At the HSE06 (partly with r2SCAN force constants) + T-matrix and Boltzmann transport level, the point defect W(C) in 4H-SiC (4H polytype, hexagonal C site, charge state +2, W relaxed off-center, resembling a vacancy-interstitial pair, free-carrier scattering neglected, defect concentration 1×10²⁰ cm⁻³, directionally averaged) (remark: the same calculation in r2SCAN missed its lab check on dopants that give free carriers; the defect's scattering is probably a little low; from a small supercell, whose images affect the defect strongly) shows a lattice thermal conductivity at 200 K of 119 W/(m K), a lattice thermal conductivity at 400 K of 72.6 W/(m K) and a lattice thermal conductivity at 600 K of 56.8 W/(m K).